Compound & Symmetry & Case & Functional & Remark & Heat of formation [eV/atom] \\
\hline
Rb$_{3}$TaS$_{2}$Se$_{2}$ & Fmm2, #42 & - & r²SCAN & - & -1.41 \\
Ti$_{4}$AuInC$_{2}$ & P$\bar{6}$m2, #187 & - & HSE & doubtful: it includes the strain energy of another functional's geometry & -0.77 \\
Mg$_{2}$La$_{2}$Sb$_{2}$N & I4/mmm, #139 & - & r²SCAN & - & -1.17 \\
Pt$_{8}$Zn$_{3}$ & C2/m, #12 & - & GGA-PBEsol & - & -0.27 \\
K$_{3}$NaAu$_{2}$Bi$_{2}$ & Pm, #6 & - & HSE & - & -0.45 \\
Nb2CrRuN2 & P4mm & - & HSE & doubtful: it includes the strain energy of another functional's geometry & -0.61 \\
CaSc2In3 & P4/mmm & - & r²SCAN+D3(BJ)-ATM & doubtful: it includes the strain energy of another functional's geometry & -0.55 \\
Ta3NbNi8Cu4 & Fmm2 & - & PET-OMat-S (machine-learned potential) & - & -0.20 \\
ordered HfS$_{0.5}$Se$_{1.5}$ & P2$_{1}$/m, #11 & - & MACE-MPA-0+D3(BJ) (machine-learned potential) & - & -1.46 \\
La2SeSTe4 & Amm2 & sheet, 1 layer & rVV10 & - & -1.22 \\
SrCaAg$_{4}$Ge$_{2}$S$_{8}$ & P222, #16 & - & r²SCAN & - & -0.86 \\
Au1 Cu2 Mg1 & I4/mmm & - & r²SCAN+SOC & - & -0.22 \\
Zn$_{3}$SeTe$_{2}$ & P6$_{3}$mc, #186 & - & GGA-PBEsol & - & -0.46 \\
V$_{5}$Ru$_{2}$ & C2/m, #12 & - & HSE & doubtful: it includes the strain energy of another functional's geometry & -0.45 \\
Sr2Ca & I4/mmm & - & r²SCAN & - & 0.02 \\
Rb$_{4}$K$_{8}$SbAsBi$_{2}$ & Imm2, #44 & - & SCAN+rVV10 & doubtful: it includes the strain energy of another functional's geometry & -0.42 \\